Calculated properties

[PBE0-D3(BJ)] gas-phase reaction Al(NEt2)3 → AlH(NEt2)2 + EtN=CHMe: magnitude of the transition state's imaginary frequency = 555 cm-1, C-H distance in the transition state (breaking bond) = 1.771 Å, Al-N distance in the transition state (breaking bond) = 1.971 Å, Al-H distance in the transition state (forming bond) = 1.720 Å
[r2SCAN meta-GGA] antipolar orthorhombic (Pbca) ZrO2 with La on 6.25% of the cation sites, Ti on 3.12% of the cation sites and compensating vacancies on 1.56% of the O sites, stress-free, one quasi-random Zr29La2TiO63 cell (remark: not checked against measurements): energy relative to the polar Pca21 phase = -5.2 meV per formula unit
[transition-state theory on optB88-vdW//r2SCAN+rVV10] clean (110) surface of molybdenum, reaction MoOF4 → MoF4* + O* at a full inhibitor layer of acetylacetone (enol) (bound by Hacac → C5H7O2* + ½ H2; 3.3 per nm²), 1.54 nm² periodic slab, gas held at 10 Pa (remark: not checked against measurements; each molecule is taken to wait as the bound ion; from a constrained structure, not a true saddle; the adsorbed precursor is ionized, so this holds only at about one per cell; the product can fall back, so it assumes a further step that takes 1 s; with estimated vibrations): log10 of the net rate per site in s⁻¹, ignoring competing reactions (250 °C) = -15.6, log10 of the net rate per site in s⁻¹, ignoring competing reactions (400 °C) = -15.1, log10 of the net rate per site in s⁻¹, ignoring competing reactions (550 °C) = -14.7
[ωB97X-D3(BJ)] gaseous AsHBr2⁻, doublet, anion of: dibromoarsine: As-H distance = 1.513 Å, As-Br distance (center to ligand) = 2.618 Å, Br-As-Br angle = 170 degrees, Br-As-H angle = 85 degrees
[DD-PBE0 on r2SCAN geometries] an extra Al atom in hydrogenated amorphous silicon nitride (SiN:H) with 20% H, charge +3, Fermi level at mid-gap, mean over cells' lowest sites (remark: not checked against measurements; the glass is a bond-switching model; the guest binds to a flaw of the glass in some cells): solution energy (against a free Al atom) = -1.42 eV
[r2SCAN+rVV10] bare (0001) β-Si₃N₄, Cl atom (in ClH2Si; bonded to Si, and to Si of the surface) of reacted SiH2Cl2 (split into ClH2Si (on N and Si) and Cl (on Si)), adsorption density 0.67 nm⁻² (remark: the surface is metastable, as it has a lower form; other products may be lower): bond length Cl-Si = 2.17 Å, bond length Cl-Si (to the surface) = 2.30 Å, height above the adsorbate-free surface's top heavy atom = 1.7 Å
[harmonic transition-state theory on rev-vdW-DF2] step from cyclo[CH(O)CHCH₂CH₂CHCH]* and O* (initial state) to cyclo[CH(O)CHCH₂CHCHCH]* and OH* (final state) on the Rh(211) facet (remark: this method missed its lab check on barriers): log10 of the forward rate constant in s⁻¹ (200 °C, per site at unit coverages) = 3.8, log10 of the forward rate constant in s⁻¹ (300 °C, per site at unit coverages) = 5.4, log10 of the forward rate constant in s⁻¹ (400 °C, per site at unit coverages) = 6.5, log10 of the backward rate constant in s⁻¹ (300 °C, per site at unit coverages) = -0.6
[r2SCAN meta-GGA] amorphous mixed oxide of indium, gallium and zinc in the atomic proportions 2:1:3, Zn atom (bonded to 4 O; 3.38 Å from the defect) at an O vacancy (charge +2; the missing O was bonded to 2 In, 1 Ga and 1 Zn; nearest metals In at 2.4 Å, In at 2.5 Å, Zn at 2.6 Å, Ga at 2.8 Å and Zn at 2.9 Å) (remark: such values missed their lab check; a learned potential made the glass): quadrupole coupling C_Q of ⁶⁷Zn = 21.2 MHz, field-gradient asymmetry η = 0.65
[r2SCAN+rVV10//rev-vdW-DF2] dissociation step SiOC(CF₃)(CHC(CF₃)(O))(a) → hfac(a) + Si(a) at the (111) face of Cu, hfac: hexafluoroacetylacetonate (remark: not checked against measurements): reaction energy (each species adsorbed separately) = 0.48 eV
[ωB97X-D3(BJ)] gaseous Si(SiH3)F3⁻, doublet, anion of: trifluoro(silyl)silane (remark: the ion is at best metastable): zero-point energy = 0.856 eV, lowest harmonic wavenumber = 100 cm-1, highest harmonic wavenumber = 2131 cm-1
[RPA+rSE@PBEsol//r2SCAN+rVV10] AlCl₃/β-Ga₂O₃(010) adsorption system, bare surface, molecular adsorption, coverage 0.73 nm⁻² (remark: not checked against measurements; counts from the monomer, though the vapour can be largely dimers; the surface is metastable, as it has a lower form; at best metastable, as a reacted form is lower in r2SCAN+rVV10): adsorption energy (negative if bound) = -3.52 eV
[scalar-relativistic Hartree-Fock] single gas-phase pair of neutral Y and W atoms, lowest electronic state found, head-on collision, vs. center-of-mass energy (remark: not checked against measurements): distance of closest approach (at 300 eV) = 0.944 Å, distance of closest approach (at 1000 eV) = 0.700 Å, distance of closest approach (at 3000 eV) = 0.516 Å
[HSE06 ΔSCF on r2SCAN geometries] amorphous InGaZnO4 of low density (5.24 g/cm³), In atom (neighbours O at 2.04, 2.08, 2.09, 2.31, 2.41 and 2.44 Å; nearest metal Zn at 2.83 Å), defect-free, quenched sample 4 (remark: not checked against measurements; a learned potential made the glass): core-level In 3d binding-energy shift (relative to its element's mean in the defect-free film) = -0.27 eV
[r2SCAN meta-GGA] WSi₂ (space group I4/mmm), structure type C11b, shear plane (110), shear direction [11̄1], hydrostatic tension held at 2 GPa, other stresses relaxed, hydrostatic state taken as zero stress and strain: stiffness of the softest long-wavelength acoustic wave (at 21% shear strain) = 35.5 GPa
[transition-state theory on r2SCAN+rVV10 (no better than guessing on published processes)] clean Ru(0001) compared with amorphous HfO₂ with an OH density of 6.7 nm⁻², initial uptake of tetrakis(dimethylamido)hafnium after the inhibitor thiophene (100 Pa; a layer with a one-molecule gap in each cell wherever it stays), precursor partial pressure 10 Pa (remark: this method missed its lab check on sticking probabilities; first steps on ideal surfaces, not a film's selectivity; one patch of a glass that a learned potential made; this approach missed its lab check on selectivity; uptake on Ru(0001) may be too high): log10 of the uptake rate on Ru(0001) over that on HfO2 (150 °C) = 0.0, log10 of the uptake rate on Ru(0001) over that on HfO2 (250 °C) = 0.0, log10 of the uptake rate on Ru(0001) over that on HfO2 (350 °C) = -0.2
[ωB97X-D3(BJ)] gaseous SnH2Br2, name: dibromodihydridotin: Hirshfeld charge on the Sn atom = 0.45 e, Hirshfeld charge on each H atom = -0.06 e, Hirshfeld charge on each Br atom = -0.17 e
[ωB97M-V//ωB97X-D3(BJ)] gas-phase reaction Hf(MeCp)2(CH3)2 + B(OH)(OSiH3)2 → Hf(OB(OSiH3)2)(MeCp)(CH3)2 + MeCpH, second reactant: a molecular model of boron's hydroxyl; surface modeled: silica; MeCpH: 1-methylcyclopentadiene (remark: not checked against measurements): reaction enthalpy at 298 K = 3.8 kJ/mol, Gibbs energy of reaction at 100 °C and 1 bar = -3.6 kJ/mol, Gibbs energy of reaction at 200 °C and 1 bar = -4.7 kJ/mol, Gibbs energy of reaction at 300 °C and 1 bar = -5.5 kJ/mol, Gibbs energy of reaction at 400 °C and 1 bar = -6.2 kJ/mol
[CCSD(T) with measured sublimation enthalpies and rev-vdW-DF2's formation energy of the solid] the reaction 13/5 Al(CH3CH(CH2)CH3)3(g) + Ni(CH2CHCH2)Cp(g) → NiAl(s) + 8/5 AlCp(g) + 39/5 CH3C(CH2)CH3(g) + 49/10 H2(g): reaction enthalpy at 298 K = 4.93 eV
[HSE06 (partly with r2SCAN force constants) + T-matrix and Boltzmann transport] α-Al2O3 (space group R-3c), Li on Al's site, charge -2, no free-carrier scattering, 1e20 defects/cm³ (remark: the same calculation in r2SCAN missed its lab check on dopants that give free carriers; the defect's scattering is probably a little low): mean phonon-defect scattering rate from the force-constant change alone (2 THz) = 0.31 ns⁻¹, mean phonon-defect scattering rate from the force-constant change alone (3 THz) = 1.6 ns⁻¹, mean phonon-defect scattering rate from the force-constant change alone (4 THz) = 7.7 ns⁻¹, mean phonon-defect scattering rate from the force-constant change alone (6 THz) = 110 ns⁻¹, mean phonon-defect scattering rate from the force-constant change alone (8 THz) = 110 ns⁻¹, mean phonon-defect scattering rate from the force-constant change alone (12 THz) = 150 ns⁻¹
[ωB97X-D3(BJ)] gaseous IrCp(C2Me2)(CO)⁻, doublet, rearranged, anion of: (2-butyne)(carbonyl)(cyclopentadienyl)iridium: Hirshfeld charge on the Ir atom = 0.07 e, Hirshfeld spin population on the Ir atom = 0.58
[optB88-vdW//rev-vdW-DF2] CH₃CH(CH₃)NCHCNC(CH₂)CH₃(ads) → CH₃CH(CH₃)NCHC(ads) + CH₃C(CH₂)N(ads) on NiSi₂(111) with Si termination (remark: not checked against measurements): reaction energy (each species adsorbed separately) = -0.08 eV
[r2SCAN+rVV10] a-SiC:H (42 at.% H, Si₄₀C₄₄H₆₀), reaction Si-C + HF → Si-F + H-C of one molecule with one Si-C bond, at one 1.89 Å bond picked as typical, with the attacked Si bonded to 4 C, and the leaving C to 2 H and 2 Si at angles of 105°, 107° and 115° to the bond, in the product (remark: the glass is a bond-switching model): Bader charge of the attacked Si = 2.86 e, Bader charge of the leaving C = -0.61 e, Bader charge of the molecule's F = -0.90 e, Bader charge of the transferred H = -0.04 e
[optB88-vdW//r2SCAN+rVV10] methylated amorphous SiO2 (a model of SiOCH), with 2.8 Si-CH3 and 1.4 OH per nm², reaction OH* + OctSH → C8H17S* + H2O (OctSH = 1-octanethiol), 2.90 nm² cell (remark: not checked against measurements; one patch of a glass that a learned potential made; the slab may have a lower form): reaction energy (from the separated reactants to the adsorbed products) = -0.34 eV, reaction energy (from the separated reactants to the separated products) = -0.17 eV, desorption energy of the gaseous product = 0.17 eV
[rev-vdW-DF2] Ge_Si in TaSi₂(101̄2) (Si termination, depth 4.2 Å) (remark: this method missed its lab check on pure metals): substitution energy (Ge taken from solid Ge, Si returned to solid Si) = 0.46 eV
[LAK + Boltzmann transport with a constant mean free path] Lu₆Ni₂Ga (space group Immm), r²SCAN geometry, a < b < c setting (remark: the same calculation in r2SCAN missed its lab check): apparent carrier density from the size of the mean Hall coefficient at 295 K = 1.70 ×10²² cm⁻³, Hall mobility at 295 K per nm of mean free path = 1.10 cm²/(V s)
[r2SCAN+rVV10//rev-vdW-DF2] Rh₂Si(111) surface (space group Pnma), outer planes as cut: Si/Rh/Rh/Si at depths of 0.0/0.1/0.3/0.4 Å, axes: 5.5 × 3.9 × 7.4 Å (remark: not checked against measurements): work function = 4.7 eV
[DFT-LDA] brookite (TiO₂)_8 containing 2 substitutional Hf at Ti positions, one special quasirandom structure, stress-free (remark: the same calculation in r2SCAN+rVV10 missed its lab check; these methods wrongly put other TiO2 phases below rutile; the brookite cell's phonons weren't tested): energy relative to the rutile phase = -38.9 meV per formula unit
[PBEsol on HSE06 geometries] Al₂O₃ on the In-terminated InAs(001) surface, model's 40 Al atoms bonded to four O in the amorphous Al2O3 in a stack (remark: atoms' shifts narrowly missed their lab check; one small model of the interface; the frozen core made Al's shifts 12% off in test molecules): mean initial-state Al 2p binding-energy shift (relative to the mean line inside the amorphous Al2O3) = -0.17 eV, lowest initial-state Al 2p binding-energy shift (relative to the mean line inside the amorphous Al2O3) = -0.97 eV, highest initial-state Al 2p binding-energy shift (relative to the mean line inside the amorphous Al2O3) = 0.63 eV
[r2SCAN ΔSCF on r2SCAN+rVV10 geometries] pristine ruthenium (0001) substrate, N atom (in C6H18HfN3; bonded to 2 C and Hf, and to Ru of the surface; one of 2 alike) of the adsorbed product of the step Hf(NMe2)4 → Hf(NMe2)3* + NMe2*, adsorption density 0.99 nm⁻² (remark: its lab check passed, but had no case like this; the product may have lower forms): core-level N 1s binding energy (from the Fermi level, calibrated to one measured line) = 398.60 eV
[r2SCAN meta-GGA] Si (space group Fd-3m), cleavage through a sheet of N on Si sites in the (111) plane, 1.95 N per nm² or 1 per 4 primitive cells of the plane, neutral cell, cut between atomic planes 2.36 Å apart, with N in the crystal before cleaving: Bader charge of N = -2.18 e, shortest N-Si distance = 1.828 Å, magnetic moment of N = 0.06 μB, expansion normal to the sheet = -0.23 Å
[r2SCAN ΔSCF] C (space group Fd-3m), Sn on C's site next to a vacancy of C, charge -2, atom: C with 3 C at 1.51 Å and 1 Sn at 2.09 Å, 2.1 Å from the defect (remark: such values missed their lab check): core-level C 1s binding-energy shift (relative to the perfect crystal) = -3.76 eV, initial-state part of the C 1s shift (relative to the perfect crystal) = -3.61 eV, final-state (screening) part of the C 1s shift (relative to the perfect crystal) = -0.15 eV
[RPBE//rev-vdW-DF2] the reaction NH3* + I* → NH2* + HI* on Si-terminated IrSi(011) (axes b < a < c): activation barrier from the separately adsorbed reactants = 1.71 eV